Computed values

[r2SCAN meta-GGA] AgMg3S4 (Pm-3m): density of states at the Fermi level = 0.14 per eV per atom
[r2SCAN meta-GGA] PdSr2P2 (#12): density of states at the Fermi level = 0.36 per eV per atom
[r2SCAN meta-GGA] Rh4NiLa7 (#8): density of states at the Fermi level = 0.66 per eV per atom
[r2SCAN meta-GGA] Mn17Sc2C2 (#12): density of states at the Fermi level = 0.60 per eV per atom
[r2SCAN meta-GGA] Zn17Ho2 (#194): density of states at the Fermi level = 0.23 per eV per atom
[r2SCAN meta-GGA] Zn2PdMg8 (#12): density of states at the Fermi level = 0.27 per eV per atom
[r2SCAN meta-GGA] CuHf3O (#63): density of states at the Fermi level = 0.77 per eV per atom
[r2SCAN+rVV10] Y4GeSb2Se (#10): density of states at the Fermi level = 0.13 per eV per atom
[r2SCAN meta-GGA] Mn12Lu2P7 (#174): density of states at the Fermi level = 0.55 per eV per atom
[r2SCAN meta-GGA] Pd9Zn2Bi (P4/mmm): density of states at the Fermi level = 0.80 per eV per atom
[r2SCAN+rVV10] Mg6GaBi3 (Pbam): density of states at the Fermi level = 0.17 per eV per atom
[r2SCAN meta-GGA] Zn2Pd3Zr (#123): density of states at the Fermi level = 0.38 per eV per atom
[r2SCAN meta-GGA] Ga6Rh5 (#71): density of states at the Fermi level = 0.30 per eV per atom
[r2SCAN meta-GGA] In4Rh2LaSr (#38): density of states at the Fermi level = 0.42 per eV per atom
[r2SCAN meta-GGA] YbPd2SiP (I4mm): density of states at the Fermi level = 0.63 per eV per atom
[r2SCAN meta-GGA] Ni3Ge2 (Pmma): density of states at the Fermi level = 0.52 per eV per atom
[r2SCAN meta-GGA] ZnAu4Ba5 (#123): density of states at the Fermi level = 0.82 per eV per atom
[r2SCAN meta-GGA] AgTiB (#164): density of states at the Fermi level = 0.44 per eV per atom
[r2SCAN+rVV10] KLa4Te5 (Immm): density of states at the Fermi level = 0.45 per eV per atom
[r2SCAN meta-GGA] SnIn2Pd8 (#12): density of states at the Fermi level = 0.43 per eV per atom
[r2SCAN meta-GGA] RuMnSi2 (#123): density of states at the Fermi level = 0.42 per eV per atom
[r2SCAN meta-GGA] Sn3Sc10Te3 (#189): density of states at the Fermi level = 0.52 per eV per atom
[r2SCAN meta-GGA] CoLaAs2 (#129): density of states at the Fermi level = 0.52 per eV per atom
[r2SCAN meta-GGA] Ti12Al3Ge (Pmmm): density of states at the Fermi level = 0.98 per eV per atom
[r2SCAN meta-GGA] Ga7Ir2Mg3 (#15): density of states at the Fermi level = 0.34 per eV per atom
[r2SCAN+rVV10] SrAg3Se3 (R-3): density of states at the Fermi level = 0.65 per eV per atom
[r2SCAN meta-GGA] Ni2MnLa (#166): density of states at the Fermi level = 0.56 per eV per atom
[r2SCAN meta-GGA] Sn2Rh4Mg (#166): density of states at the Fermi level = 0.37 per eV per atom
[r2SCAN meta-GGA] Sn2Zn2Sr (#139): density of states at the Fermi level = 0.22 per eV per atom
[r2SCAN meta-GGA] Au4AgMg5 (#123): density of states at the Fermi level = 0.27 per eV per atom
[r2SCAN meta-GGA] Sr3PtAg3 (C2/m): density of states at the Fermi level = 0.41 per eV per atom
[r2SCAN meta-GGA] Ga2Ni5Ca (#71): density of states at the Fermi level = 0.41 per eV per atom